Calculated properties

T-phase (P42/nmc) Hf0.5Zr0.5O2 (001) film with 6 layers of metal ions and vacuum on both sides, indices based on a 3.6 × 3.6 × 5.2 Å unit cell, alternating Hf/Zr layers, 1 substitution(s) of 2 Cl for one O per 26 Å² on each side / PBEsol on r²SCAN+rVV10 geometries (remark: not checked against measurements; the film left that phase as it relaxed, and what it became depends on the search) / surface excess energy per unit area, averaged over the top and bottom surfaces and referenced to the crystal and free HCl and H2O at 0 K 0.487 J/m² / E_rel w.r.t. bulk monoclinic P21/c, HCl(g) and H2O(g) at 0 K 236.5 meV per cation / reaction energy ΔEr of the pristine film with HCl, releasing H2O, per O replaced by 2 Cl (negative if favourable) -1.453 eV / magnitude of the vacuum potential step across the slab 0.00 eV
Ge, O_Ge, total spin moment of 0 μB in the 0 charge state and 1 μB in the -1 charge state / r2SCAN (remark: it has rearranged away from the named sites; depends on the cell's size; such values missed their lab check) / energy released on relaxing charge state 0 from the equilibrium geometry of charge state -1 to its own 0.06 eV / Huang–Rhys factor for lattice relaxation after the charge-state change -1 → 0, evaluated in charge state 0 5.5 / ħΩ (charge 0, 0/-1 configuration coordinate) 11 meV / energy released on relaxing charge state -1 from the equilibrium geometry of charge state 0 to its own 0.07 eV / Huang–Rhys factor for lattice relaxation after the charge-state change 0 → -1, evaluated in charge state -1 6.3 / ħΩ (charge -1, 0/-1 configuration coordinate) 12 meV
amorphous SiO2 with 4.1 OH per nm², H2 adsorbed on a full inhibitor layer of bis(dimethylamino)dimethylsilane (bound by SiMe2(NMe2)2 + H* → SiC4H12N* + C2H7N; 2.1 per nm²), 1.45 nm² cell, gas at 10 Pa / transition-state theory on r²SCAN+rVV10 (remark: this method missed its lab check on layers' densities and losses; one patch of a glass that a learned potential made; the slab has a lower form) / log10 of the equilibrium site occupancy (fraction of sites) by the intact molecule at 250 °C, neglecting reactions -8.6
Ta monomer on the bare TiN(111) surface with Ti termination, adsorption only, no surface reaction / r²SCAN+rVV10 (remark: this method missed its lab check; the program warned about an electronic state; the slab's magnetism may be an artefact) / atomic binding energy to the surface, referenced to the atom in vacuum (positive if bound) 6.21 eV